Computed values

Formula	Symmetry	Case	expt.	Functional	Remark	Result
Cs₂Ca₂AsBi	P4mm	-	-	mBEEF	-	average volume per atom 42 A^3/atom
Zr4Ta4AgAu3	I4mm	-	-	HSE06	-	calculated band-gap energy 0.0 eV
Eu₂BiSb₂	Immm	-	-	r2SCAN	-	minimum optical phonon frequency ω_min at the Γ point (imaginary modes negative) 47.57 cm⁻¹
W₆RuCo	Pm3̄	-	-	PET-OMat-S (machine-learned potential)	-	longitudinal wave velocity of the polycrystalline aggregate 4.991 km/s; isotropic aggregate V_S 2.610 km/s; θ_D from elastic constants 349.7 K
LaHTeS	Pm	-	-	PBEsol	-	isotropic aggregate V_S 1.716 km/s; θ_D from elastic constants 195.1 K
HfFe4Pd	F-43m	-	-	r2SCAN	-	enthalpy of formation -0.2 eV atom⁻¹
Rb₂PdAuF₆	Fm3̄m	-	-	SevenNet-l3i5 (machine-learned potential)	-	average volume per atom 18 A^3/atom
Na₂AsH	I4mm	-	-	MS2	-	hole conductivity effective mass (directional harmonic mean) 0.475 mₑ
InGaP2	P3m1	-	-	PBEsol	-	average volume per atom 23 A^3/atom
Ba₂CrNbS₆	Fm3̄m	-	-	PBEsol	not the ground state	average volume per atom 21 A^3/atom
Pb₃Hg₂S₃Te₂	R3m	-	-	PBEsol	-	enthalpy of formation -0.3 eV atom⁻¹
Ba₂GaNbO₆	Fm3̄m	(111) plane strained biaxially by -1.5%	-	PBEsol	-	E_strain 6.585 meV atom⁻¹; average in-plane normal stress (+ tensile, − compressive) -5.563 GPa
In3TeSeS	P3m1	-	-	TM	-	calculated band-gap energy 0.0 eV
Rb2NaAlF6	P-3m1	-	-	PBEsol	doubtful	hole conductivity effective mass (directional harmonic mean) 8.765 mₑ
rutile VO2	P42/mnm	-	VO2 (low-temperature phase, P21/c): highest zone-centre phonon = 710 cm⁻¹ (infrared-active, E perpendicular to a_m, infrared spectroscopy)	PET-OMat-S (machine-learned potential)	doubtful: it relaxed to a cell whose proportions differ from the given one's by over 8%; without LO-TO splitting	top zone-centre optical mode 770 cm⁻¹
WRu₄Al₃	Pmmm	-	-	LDA	-	density of states within about 0.2 eV of the Fermi energy 0.467 states/eV per atom
CrRh₂Sn	I4/mmm	uniaxial [110] strain of -2%	-	HSE03	-	net spin moment 0.0 μB/atom
tricobalt nitride	P6₃22	-	-	r2SCAN	-	density of states within about 0.2 eV of the Fermi energy 0.934 states/eV per atom; spin polarisation near the Fermi level -68.93 %; maximum local spin moment 1.313 μB
Cd₄SnSe₅	I4/mmm	-	-	mBEEF	-	average volume per atom 24 A^3/atom
TiCu2	P4/nmm	-	-	PBEsol	-	enthalpy of formation -0.1 eV atom⁻¹
zircon-type calcium chromate	-	at 5 GPa	CaCrO4 (ZrSiO4 type, I41/amd) at ambient pressure: a = 7.25, c = 6.34 Å; CaCrO4 (chromatite, I41/amd) at ambient pressure: density = 3.14 g/cm³	PBEsol	-	unit-cell parameter a 7.074 Å; lattice parameter c 6.141 Å; ρ 3.373 g cm⁻³; mean nearest-neighbour (NN) spacing 1.748 Å; d_min(Cr–first shell) 1.638 Å; longest center-to-vertex distance in the Cr coordination polyhedron 1.638 Å
Sn₂GeSTe₂	P3m1	at 8 GPa	-	PET-MAD-S 1.6 (machine-learned potential)	-	average volume per atom 24 A^3/atom
BaMnZnF₆	P312	-	-	PBEsol+U	doubtful	hole conductivity effective mass (directional harmonic mean) 7.418 mₑ
ordered CsO₄I₀.₅Br₀.₅	I4̄m2	(001) plane strained biaxially by +0.5%	-	LDA	-	average volume per atom 20 A^3/atom